r2SCAN+D3(BJ) predicts that AlIn3Cu2 in #42 (remark: doubtful: it includes the strain energy of another functional's geometry) has an energy of mixing from Al2Cu and In2Cu in the I4/mcm structure of 59.03 meV/atom.
DFT (LDA) predicts that AlInCu in #46 (remark: doubtful: it includes the strain energy of another functional's geometry) has an energy of mixing from Al2Cu and In2Cu in the I4/mcm structure of 61.53 meV/atom.